Computed values

Crystal, Symmetry, Functional, Mean electron mass [electron masses]
Ca₂Zn₂As₃, "C2/m, #12", r²SCAN, 0.31
EuBrCl, Pnma, r²SCAN+rVV10, 0.62
NaBr·H₂O, "Pmma, #51", r²SCAN+rVV10, 0.40
Sr₂ErNpN₄, "P2/m, #10", r²SCAN, 0.47
BaMn₂FeH₈, "P3̄, #147", r²SCAN, 1.10
CuMn₅O₁₂, "C2/m, #12", r²SCAN+U+rVV10, 5.30
tetragonal Ba₂YCu₃O₆, -, r²SCAN, 0.98
C₂₁H₁₂ClN₃O, "P1̄, #2", r²SCAN+rVV10, 24.00